Within hybrid DFT (HSE06), an As dangling bond (backed by one As, one Ga and one In) near the interface of Al2O3 on As-terminated In0.5Ga0.5As(001) (1.4 Å into the In0.5Ga0.5As from interface 2, the lower As-terminated (001) face of In0.5Ga0.5As against Al2O3, total charge +1, reaction: As-H + H in a bond of the channel → bare As + H2) (remark: one path at one site in one model; the bonds that change differ from those named; an end point may not be fully relaxed; more than one step, with one saddle converged; the path dips below its end; the products have a lower arrangement; not checked against measurements) is found to have a reverse barrier of 1.08 eV.